A Gd-for-Si substitution in 4H-silicon carbide (4H polytype, quasi-cubic (k) Si site, charge -1, no free-carrier scattering, averaged over directions) was studied in r²SCAN + T-matrix and Boltzmann transport (remark: this method missed its lab check on dopants that give free carriers; the defect's scattering is probably a little low; rough, as it's largely extrapolated to long waves), where its lattice thermal conductivity (LTC) with 1 × 10^21 defects/cm^3 at T = 300 K equals 37.4 W/m-K.
Within HSE06 (partly with r²SCAN force constants) + T-matrix and Boltzmann transport, an interstitial Mg atom in aluminum arsenide (charge +2, no free-carrier scattering, 1e20 defects/cm³) (remark: the same calculation in r2SCAN missed its lab check on dopants that give free carriers; the defect's scattering is probably a little low) is found to have a κ_lat at 300 K with defect-induced IFC changes alone (defect mass set to zero) of 53.9 W/m-K.
A C-for-Si substitution in β-silicon nitride (neutral, 1e20 defects/cm³) was studied in PBEsol (partly with r²SCAN force constants) + T-matrix and Boltzmann transport (remark: the same calculation in r2SCAN missed its lab check; this method makes the pure crystal's conductivity far too high), where its lattice thermal conductivity perpendicular to the c axis at 300 K equals 92.2 W/m-K and its phonon thermal conductivity parallel to the c-axis at T = 300 K equals 195 W/m-K.
P on O's site in ZnInGaO4 (space group R3m) (ordered model, (3 Ga + 1 Zn)-coordinated O site, charge -1, no free-carrier scattering, 1e20 defects/cm³, averaged over directions) was studied in PBEsol (partly with r²SCAN force constants) + T-matrix and Boltzmann transport (remark: the same calculation in r2SCAN missed its lab check on dopants that give free carriers; the defect's scattering is probably a little low; the real, disordered material conducts heat much less well), where its lattice thermal conductivity κ_L at 300 K including only the force-constant perturbation of the defect equals 16.0 W/m-K.
An As-for-Ga substitution in alpha-gallium oxide (charge +2, no free-carrier scattering, averaged over directions) was studied in r²SCAN + T-matrix and Boltzmann transport (remark: this method missed its lab check on dopants that give free carriers; the defect's scattering is probably a little low), where its lattice heat conductivity for 1 × 10¹⁷ defects per cubic centimetre at 300 K equals 16.3 W/m-K, its phononic thermal conductivity at 300 K with 1 × 10¹⁸ defects per cubic centimeter equals 16.3 W/m-K, its κ_ph (T = 300 K, n_def = 1 × 10¹⁹ cm⁻³) equals 16.2 W/m-K, its k_ph (300 K, defect conc. 1e20 cm⁻³) equals 15.4 W/m-K and its lattice thermal conductivity (LTC) with 1 × 10^21 defects/cm^3 at T = 300 K equals 11.4 W/m-K.
Within PBEsol (partly with r²SCAN force constants) + T-matrix and Boltzmann transport, F on N's site in wurtzite InN (space group P63mc) (charge +2, no free-carrier scattering, 1e20 defects/cm³, averaged over directions) (remark: the same calculation in r2SCAN missed its lab check on dopants that give free carriers; the defect's scattering is probably a little low; the host's gap nearly or wholly closes in this functional) is found to have a lattice thermal conductivity at 300 K with a boundary scattering length of 20 nm of 8.90 W/m-K, a lattice thermal conductivity at 300 K with a boundary scattering length of 100 nm of 18.1 W/m-K and a lattice thermal conductivity at 300 K with a boundary scattering length of 1000 nm of 32.3 W/m-K.
A substitutional S impurity in cubic diamond (carbon) (charge +1, 1 unpaired electron, no free-carrier scattering, 1e20 defects/cm³) was studied in PBEsol (partly with r²SCAN force constants) + T-matrix and Boltzmann transport (remark: the same calculation in r2SCAN missed its lab check on dopants that give free carriers; leaves out scattering by the defect's spin or reorientation; from a small supercell, whose images affect the defect strongly; the force constants are rough), where its κ_L (300 K, defect mass perturbation only) equals 962 W/m-K and its lattice thermal conductivity κ_L at 300 K including only the force-constant perturbation of the defect equals 625 W/m-K.
N on Si's site in diamond cubic Si (space group Fd-3m) (neutral, 1 unpaired electron, N relaxed off the site) was studied in HSE06 (partly with r²SCAN force constants) + T-matrix and Boltzmann transport (remark: the same calculation in r2SCAN missed its lab check; leaves out scattering by the defect's spin or reorientation; from a small supercell, whose images affect the defect strongly), where its lattice heat conductivity for 1 × 10¹⁷ defects per cubic centimetre at 300 K equals 174 W/m-K, its phononic thermal conductivity at 300 K with 1 × 10¹⁸ defects per cubic centimeter equals 171 W/m-K, its κ_ph (T = 300 K, n_def = 1 × 10¹⁹ cm⁻³) equals 152 W/m-K, its k_ph (300 K, defect conc. 1e20 cm⁻³) equals 92.7 W/m-K and its lattice thermal conductivity (LTC) with 1 × 10^21 defects/cm^3 at T = 300 K equals 37.2 W/m-K.